{"compound": "clean (0001) surface of cobalt", "system": "Ge atom (in GeH3; bonded to 3 H, and to 3 Co of the surface) of the adsorbed product of the step GeH4 → GeH3* + H*, coverage = 1.19/nm2", "method": "PBEsol ΔSCF on r2SCAN+rVV10 geometries", "remark": "not checked against measurements; a 3p hole stands in for the 3d one; the product may have lower forms", "E_B(Ge 3d5/2) + Φ(adsorbate-free surface) − E_B(Ge 3d5/2 of Ge bonded to 4 H in gas-phase GeH4) [eV]": -2.53}
{"compound": "bare wurtzite ZnO(10-10)", "system": "Ge atom (in GeH3; bonded to 3 H, and to O of the surface) of reacted GeH4 (split into GeH3 (on O) and H (on Zn)), coverage 0.75 per nm²", "method": "PBEsol ΔSCF on r2SCAN+rVV10 geometries", "remark": "not checked against measurements; a 3p hole stands in for the 3d one; other products may be lower", "Ge 3d5/2 BE shift from Ge with 4 bonded H neighbors in GeH4 vapor [eV]": -0.46}